AuClI2 (P-421m) / HSE / computed minimum vertical gap between the valence and conduction bands 1.40 eV
CuSbF6 (R-3) / HSE / computed minimum vertical gap between the valence and conduction bands 0.73 eV
BBeF5 (I212121) / r2SCAN+rVV10 / computed minimum vertical gap between the valence and conduction bands 8.68 eV
C2CsPtRb (P3m1) / HSE / computed minimum vertical gap between the valence and conduction bands 1.93 eV